IrNiGe2 (Pmn21), +2% biaxial strain in the (001) plane
functional: DFT-PBE
density of states within about 0.2 eV of the Fermi energy: 0.237 states/eV per atom
ΔE vs. the undeformed cell: 8.628 meV atom⁻¹
average in-plane stress (tensile positive): 4.531 GPa

HfTi3Si4 (Pm), -0.5% biaxial strain in the (001) plane
functional: DFT-PBE
density of states within about 0.2 eV of the Fermi energy: 0.282 states/eV per atom

α-Zr (P6$_3$/mmc, no. 194)
functional: TPSS
density of states within about 0.2 eV of the Fermi energy: 0.983 states/eV per atom

V3Mn (Cmmm), +1.2% uniaxial strain along [001]
functional: DFT-PBE
density of states within about 0.2 eV of the Fermi energy: 0.992 states/eV per atom
ΔE vs. the undeformed cell: 1.113 meV atom⁻¹
uniaxial stress (+ tensile, − compressive): 2.399 GPa